{"formula": "CdNpF6", "sg": "Fm-3m", "xc": "r2SCAN meta-GGA", "calculated lowest direct bandgap [eV]": 2.09}
{"formula": "SrPa2O6", "sg": "P-31m", "xc": "r2SCAN meta-GGA", "calculated lowest direct bandgap [eV]": 3.85}
{"formula": "Sr2GaTaO6", "sg": "I4/m", "xc": "r2SCAN meta-GGA", "calculated lowest direct bandgap [eV]": 4.61}
{"formula": "RuV2O6", "sg": "P42/mnm", "xc": "r2SCAN+U", "calculated lowest direct bandgap [eV]": 0.36}
{"formula": "BiSnO2Br", "sg": "P4/mmm", "xc": "HSE06 hybrid DFT", "calculated lowest direct bandgap [eV]": 0.88}
{"formula": "Ag2S", "sg": "Cmcm", "xc": "HSE06 hybrid DFT", "calculated lowest direct bandgap [eV]": 2.25, "experiment": "Ag2S (P21/c): band gap 1.0 eV (300 K)"}
{"formula": "α-SrTa2O6", "xc": "HSE06 hybrid DFT", "calculated lowest direct bandgap [eV]": 4.84, "calculated Eg (with SOC) [eV]": 4.82, "density [g/cm3]": 7.63, "signed distance to the hull of all other phases (positive above) [meV atom⁻¹]": -27, "experiment": "band gap 4.4 eV (orthorhombic)"}
{"formula": "RbLaAlF7", "sg": "P21", "xc": "r2SCANh", "calculated lowest direct bandgap [eV]": 8.77, "density [g/cm3]": 4.35, "signed distance to the hull of all other phases (positive above) [meV atom⁻¹]": 32}
{"formula": "FeTeCl7", "sg": "P1", "xc": "r2SCAN+rVV10", "calculated lowest direct bandgap [eV]": 2.08}
{"formula": "Sm2SCl4", "sg": "C2/c", "xc": "HSE06 hybrid DFT", "remark": "4f levels left out", "calculated lowest direct bandgap [eV]": 4.64}
{"formula": "Ra2PbSn2S5", "sg": "P-1", "xc": "HSE06 hybrid DFT", "calculated lowest direct bandgap [eV]": 1.96}
{"formula": "CaNpF6", "sg": "Pmn21", "xc": "r2SCAN meta-GGA", "calculated lowest direct bandgap [eV]": 1.54}
{"formula": "CoMn3O4", "sg": "I-42m", "xc": "r2SCAN+U", "calculated lowest direct bandgap [eV]": 0.99}
{"formula": "K2NaOF", "sg": "P4/nmm", "xc": "HSE06 hybrid DFT", "calculated lowest direct bandgap [eV]": 3.44}
{"formula": "Sm2O3", "sg": "R-3c", "xc": "HSE06 hybrid DFT", "remark": "4f levels left out", "calculated lowest direct bandgap [eV]": 5.82, "experiment": "Sm2O3 (cubic, Ia-3): band gap 5.0 eV"}
{"formula": "Be4As2Te", "sg": "I-4m2", "xc": "r2SCAN+rVV10", "calculated lowest direct bandgap [eV]": 1.39}
{"formula": "Mn4VO5", "sg": "Immm", "xc": "r2SCAN+U", "calculated lowest direct bandgap [eV]": 1.42}
{"formula": "TlTcO4", "sg": "I41/amd", "xc": "HSE06 hybrid DFT", "calculated lowest direct bandgap [eV]": 3.27}
{"formula": "CaMg2GaN3", "sg": "P63/mmc", "xc": "HSE06 hybrid DFT", "calculated lowest direct bandgap [eV]": 1.14}
{"formula": "Fe4Mo3O13", "sg": "P1", "xc": "r2SCAN+U", "calculated lowest direct bandgap [eV]": 2.22}
{"formula": "BiTeI", "sg": "Pnma", "xc": "HSE06 hybrid DFT", "calculated lowest direct bandgap [eV]": 1.77, "experiment": "BiTeI (P-3m1): band gap 0.38 eV"}
{"formula": "MgGeO2(OH)2", "sg": "Pm", "xc": "r2SCAN+rVV10", "calculated lowest direct bandgap [eV]": 4.21}
{"formula": "CsFeHfTe4", "sg": "Cm", "xc": "HSE06 hybrid DFT", "calculated lowest direct bandgap [eV]": 1.07}
{"formula": "Na3RuO4", "sg": "P2/c", "xc": "r2SCAN meta-GGA", "calculated lowest direct bandgap [eV]": 1.59}